When rock-salt HgTe [Fm-3m] (r2SCAN structure) is calculated with r2SCAN+SOC + Boltzmann transport with a constant relaxation time (remark: the same calculation in r2SCAN missed its lab check on Hall coefficients for a constant mean free path; without dispersion, so weakly bound layers or chains may lie too far apart; the lattice has imaginary phonons at 295 K in one or more functionals; the mean Hall coefficient's sign depends on the scattering that is assumed), the ordinary R$_{H}$ at 295 K (low-field limit, negative if electron-like) is -3.51 ×10⁻¹⁰ m³/C.
We ran HSE06 on r2SCAN geometries on a Ga atom (bonded to 4 O; 3.83 Å from the defect) at an O vacancy holding one H (charge +1; as H on metal; the missing O was bonded to 2 In and 2 Ga; nearest metals Ga at 1.8 Å, Ga at 2.1 Å, In at 2.5 Å, In at 2.5 Å and Zn at 3.2 Å) in amorphous In-Ga-Zn-O (In:Ga:Zn = 4:2:3) (remark: such values missed their lab check; a learned potential made the glass; the sign means little, as η is near 1) and found that its nuclear quadrupole coupling constant C_Q of ⁷¹Ga is -8.6 MHz.
When the gas-phase dissociative ionization e⁻ + MoO2Cl(OtBu) → MoOCl(OtBu)⁺ + O + 2 e⁻ is calculated with B2GP-PLYP-D3(BJ)//ωB97X-D3(BJ) (remark: not checked against measurements), the thermochemical threshold at 0 K is 14.29 eV.
When the reaction NiPr$_{2}$(g) + e⁻ → (CH$_{3}$)$_{2}$CHNC(CH$_{3}$)$_{2}$⁺(g) + H⁻(g) + e⁻ (parent molecule: diisopropylaminyl radical) is calculated with PBE0-D3(BJ)//ωB97X-D3(BJ) (remark: not checked against measurements), the thermochemical threshold at 0 K is 8.58 eV.
We ran hybrid DFT (HSE06) on carbon at an interstitial site (C$_{i}$) in monoclinic zirconium oxide [P2$_{1}$/c] (charge +1, spin 1/2, about C1 symmetry, nucleus: Zr with 7 O at 2.08 to 2.24 Å and 1 C at 2.39 Å, 2.39 Å from the atom with the most spin) (remark: this charge is never the stable one; the isotropic part is numerically unsure by about 3 MHz; the isotropic part lacks core polarization) and found that its ⁹¹Zr Fermi contact term A$_{iso}$ is 25.0 MHz.
When gaseous HfCl(NMe2)2⁻ (singlet, anion of: chlorobis(dimethylamido)hafnium) is calculated with ωB97X-D3(BJ), the zero point energy (ZPE) is 4.425 eV.
We ran optB88-vdW//rev-vdW-DF2 on the reaction C2H6* → 2 CH3* on Ni-terminated δ-Ni2Si(100) (axes b < a < c) (remark: the same calculation in rev-vdW-DF2 missed its lab check) and found that its forward activation barrier from the adsorbed reactant is 1.95 eV and its saddle-point energy with respect to the gaseous reactant is 1.55 eV.
When RuCp2 adsorbed on α-quartz SiO2(0001) with 9.7 geminal silanols per nm² (not dissociated, surface concentration 0.70E14 cm-2) is calculated with r2SCAN+rVV10, the total Bader charge summed over the adsorbate atoms, net of nuclear charge is 0.06 e and the vacuum level shift ΔE$_{vac}$ due to adsorption is -0.50 eV.
When the second intermediate in the aqueous cleavage of the Si-O bond of Si(OSiH3)F2-OSiH3 (a cluster model of SiO2) by water (helped by NH4⁺) (3 further explicit waters, etchant at 1 mol/L, associative path; at this point: adduct) is calculated with B3LYP-D4/C-PCM, the distance between the central Si and the leaving O is 1.655 Å.
We ran r2SCAN+rVV10//rev-vdW-DF2 on CH3N adsorbed on Mo/N-terminated β-Mo2N(001) (remark: the same calculation in rev-vdW-DF2 missed its lab check) and found that its formation energy E$_{f}$ with respect to gaseous CH$_{4}$, NH$_{3}$ and H$_{2}$ is 0.27 eV.
We ran DFT (r2SCAN) on an O atom (bonded to 4 Zn; 2.91 Å from the defect) at an O vacancy holding one H (charge +1; as H on metal; the missing O was bonded to 4 Zn; nearest metals Zn at 1.8 Å, Zn at 1.9 Å, Zn at 1.9 Å, Zn at 2.7 Å and Ga at 3.8 Å) in amorphous Ga-Zn oxide (Ga:Zn = 1:5) (remark: not checked against measurements; a learned potential made the glass; without the cell's charged background, about 0.2 eV higher per unit of positive charge; with the core hole its sign may differ) and found that its O 1s binding energy shift in the initial-state approximation, relative to the O mean in the pristine film is 0.32 eV and its initial-state O 1s core-level shift (CLS) from the same atom's binding energy in the pristine structure is 0.15 eV.
When an O vacancy with 2 N in place of 2 O beside it near the interface of amorphous SiO2 on amorphous InGaZnO4 (model 2) (0.5 Å into the amorphous InGaZnO4 from interface 2) is calculated with HISS (remark: one site in one model; shallow levels aren't counted; the defect moves or rebonds away from this site; includes a wider rearrangement of the stack), the stable defect charge at E$_{F}$ − E$_{V}$ = 0, with E$_{V}$ that of a-InGaZnO$_{4}$ is 4 e and the defect charge state with the Fermi level at the conduction band edge of amorphous InGaZnO$_{4}$ is 0.00 e.
We ran DFT (LDA) on rutile TiO$_{2}$–HfO$_{2}$ with (100) superlattice ordering (single-domain P2/m phase at 0 K, repeating sequence of 5 and 1 cation layers, strain clamped at the stress-free state, undistorted rutile axes) (remark: the same calculation in r2SCAN+rVV10 missed its lab check; the rutile cell can't hold a distortion that may lower it; functionals disagree on whether it's polar; undoped rutile TiO2 comes out much too soft) and found that its orientationally averaged static dielectric constant is 2000, its static permittivity ε$_{⊥}$ perpendicular to the layers is 109, its ε$_{a}$(0) is 109, its b-axis static dielectric constant is 142 and its static dielectric constant along c is 5740.
When gaseous IrF2Cl (name: chlorodifluoroiridium) is calculated with ωB97X-D3(BJ), the harmonic vibrational frequency of mode 1 of 6 (ascending order) is 138 cm^-1, the harmonic vibrational frequency of mode 2 of 6 (ascending order) is 198 cm^-1, the harmonic vibrational frequency of mode 3 of 6 (ascending order) is 203 cm^-1, the harmonic vibrational frequency of mode 4 of 6 (ascending order) is 423 cm^-1, the harmonic vibrational frequency of mode 5 of 6 (ascending order) is 701 cm^-1 and the harmonic vibrational frequency of mode 6 of 6 (ascending order) is 702 cm^-1.
When the gas-phase dissociative electron attachment e⁻ + Mo(allyl)3 → Mo(allyl)2⁻ + allyl is calculated with ωB97M-V//ωB97X-D3(BJ) (remark: not checked against measurements; a ground state's spin is unsure), the thermochemical threshold at 0 K is 1.85 eV.
We ran RPBE//r2SCAN+rVV10 on the reaction O(surface) + Cl2(g) → 2 Cl(surface) + 1/2 O2(g) on surface obtained from the bare (111) face of bixbyite-structured Y$_{2}$O$_{3}$ by exchanging 6.2 O per nm² for 2 Cl apiece (surface area of 1.94 nm² per cell) (remark: not checked against measurements; a rebuilt layer, which a real surface needn't reach) and found that its average reaction energy from zero to this coverage is -0.91 eV.